Calculated properties

With LDA, we obtain for the (001) surface of FeCoNi3 (Cmcm) (13.9 Å film) a theoretical band gap of 0.00 eV.
Calculations on the Ir2Si (100) surface (No. 62) (7.9 Å thick film) with HSEsol yield a theoretical band gap of 0.00 eV.